Simulation summary

[SOGGA11] ZrTi3Co2Ni2Ge4 [Pm, monoclinic], at 4.5 GPa: DOS within ~0.4 eV of EF = 0.738 states/eV per atom
[v2-sregTM] Ti3NbN2 [Imma, orthorhombic]: DOS within ~0.4 eV of EF = 0.506 states/eV per atom